Computed values

A substitutional As impurity at the Se site (next to 3 Li, 2 Mn and 1 Sc) in Li2ScMnSe4 (space group No. 10) (1 in every 16 substituted) was studied in PBEsol, where its substitutional energy equals 1.38 eV. Within MACE-MPA-0 (machine-learned potential), Pb substituting for Au in δ-AuSn (space group P63/mmc) (1 in 16) is found to have a substitutional energy of 1.15 eV. Au substituting for Pd in Cs2PdSb2 (space group C2/c) (1 in 6) was studied in TM (remark: doubtful: it includes the strain energy of another functional's geometry), where its substitutional energy equals 0.70 eV. A substitutional Ge impurity at the Al site in CaAl2B2O7 (space group No. 155) (1 in every 8 substituted) was studied in MACE-MPA-0 (machine-learned potential), where its substitutional energy equals 4.94 eV. Within LDA, Pt substituting for Nb in 1T-NbS2 (space group P-3m1) (1 in 9) (remark: doubtful: it includes the strain energy of another functional's geometry) is found to have a substitutional energy of 2.93 eV. Within HSE06, a substitutional Sc impurity at the Ti site (next to 2 Ir and 6 Ru) in Ti6Ru5Ir (space group No. 71) (1 in every 12 substituted) is found to have a substitutional energy of -0.05 eV. A substitutional Ga impurity at the Ge site (site 8 of 9) in Ge9C (space group No. 160) (1 in every 36 substituted) was studied in vdW-DF3-opt2 (remark: doubtful: it includes the strain energy of another functional's geometry), where its substitutional energy equals 0.16 eV. Within r2SCAN, a substitutional In impurity at the Sc site (site 1 of 3) in Y3Sc5S8 (space group No. 166) (1 in every 10 substituted) is found to have a substitutional energy of 3.04 eV. Within r2SCAN, Zn substituting for Pd (next to 2 Cu, 2 In and 8 Pd) in Pd6CuIn (space group P4/mmm) (1 in 24) is found to have a substitutional energy of -0.93 eV. Within PET-OMat-S+D3(BJ) (machine-learned potential), Se substituting for Mg in MgGeP2 (space group I-42d) (1 in 8) is found to have a substitutional energy of 2.51 eV. Ni substituting for Cu in V4AuCuC2 (space group P-6m2) (1 in 4) was studied in PET-OMat-S (machine-learned potential), where its substitutional energy equals -0.17 eV. Within r2SCAN+SOC, a substitutional Al impurity at the Ge site (site 2 of 7) in Ge7SSe3Te3 (space group No. 8) (1 in every 28 substituted) (remark: doubtful: it includes the strain energy of another functional's geometry) is found to have a substitutional energy of -0.21 eV. S substituting for N (site 1 of 2) in ScHf5N6 (space group C2/m) (1 in 18) was studied in PET-MAD-S 1.6 (machine-learned potential), where its substitutional energy equals 2.44 eV. Within r2SCAN, As substituting for P (4-fold site) in Sr2Zn2P3 (space group P-1) (1 in 12) is found to have a substitutional energy of 0.06 eV. A substitutional Pb impurity at the Sb site in La2Ni4SbAs3 (space group No. 115) (1 in every 4 substituted) was studied in MACE-MPA-0 (machine-learned potential), where its substitutional energy equals 1.08 eV. A substitutional Pt impurity at the Zn site in zincblende zinc sulfide (space group No. 216) (1 in every 16 substituted) was studied in HSE06 (remark: doubtful: it includes the strain energy of another functional's geometry), where its substitutional energy equals 3.34 eV.